* CrSn2 (space group Fddd): r²SCAN (remark: not the ground state; doubtful) atomic volume 22.5 Å³ per atom
* SnCd3Se4 (space group I-42m): PET-MAD-S 1.6 (machine-learned potential) atomic volume 31.1 Å³ per atom
* CoNi3 (space group R-3m): EAM (force field) atomic volume 11.0 Å³ per atom
* Pb5SnTe6 (space group C2/m): r²SCAN atomic volume 34.5 Å³ per atom